Calculations on ordered Mo0.5W0.5O3 (P4mm) with PET-OMAD-S (machine-learned potential) (remark: doubtful: the cell and its end members may not have kept one structure) yield an energy of mixing from WO3 and MoO3 in the P4/nmm structure of 2.871 meV/atom.